First-principles data

r²SCAN run on ScTaRu2 in Pmma finished: unscreened plasma energy of free electrons = 3.93 eV, least unscreened plasma energy over polarisations = 3.44 eV, lowest plasmon = 12.48 eV, sunlight absorbed by an opaque piece = 46 %, daylight through a 10 nm film = 17 %, width of hyperbolic range = 0.00 eV
r²SCAN run on Ag₂La₂Zn₃ in C2/m finished: unscreened plasma energy of free electrons = 3.68 eV, least unscreened plasma energy over polarisations = 3.41 eV, lowest plasmon = 11.14 eV, plasmonic quality −ε1/ε2 at 633 nm = 0.68, sunlight absorbed by an opaque piece = 33 %, daylight through a 10 nm film = 29 %
r²SCAN run on Sr3Pt8Ga in R3m finished: unscreened plasma energy of free electrons = 3.62 eV, least unscreened plasma energy over polarisations = 3.37 eV, sunlight absorbed by an opaque piece = 43 %, daylight through a 10 nm film = 22 %, width of hyperbolic range = 0.00 eV, mean interband ε2 from 800 to 2500 nm = 31
r²SCAN run on Hf₂Na₂S₆Zr in C2/m finished: unscreened plasma energy of free electrons = 3.44 eV, least unscreened plasma energy over polarisations = 0.94 eV, lowest plasmon = 1.60 eV, width of clear window above plasmon = 1.00 eV, sunlight absorbed by an opaque piece = 65 %, daylight through a 10 nm film = 91 %
r²SCAN run on CaNi2In in Pmma finished: unscreened plasma energy of free electrons = 4.26 eV, least unscreened plasma energy over polarisations = 3.83 eV, lowest plasmon = 11.69 eV, plasmonic quality −ε1/ε2 at 633 nm = 0.38, sunlight absorbed by an opaque piece = 37 %, daylight through a 10 nm film = 30 %
r²SCAN+rVV10 run on AgK₃Se₄ in Immm finished: unscreened plasma energy of free electrons = 2.48 eV, least unscreened plasma energy over polarisations = 0.49 eV, lowest plasmon = 1.85 eV, interband onset = 1.05 eV, width of clear window above plasmon = 0.81 eV, sunlight absorbed by an opaque piece = 77 %
r²SCAN run on Ta2NiB2 in P4/mbm finished: unscreened plasma energy of free electrons = 3.73 eV, least unscreened plasma energy over polarisations = 3.63 eV, lowest plasmon = 22.26 eV, sunlight absorbed by an opaque piece = 48 %, daylight through a 10 nm film = 25 %, width of hyperbolic range = 0.00 eV
r²SCAN run on Hg₃Yb in P6₃/mmc finished: unscreened plasma energy of free electrons = 5.41 eV, lowest plasmon = 9.47 eV, plasmonic quality −ε1/ε2 at 633 nm = 0.56, sunlight absorbed by an opaque piece = 24 %, daylight through a 10 nm film = 25 %, width of hyperbolic range = 0.00 eV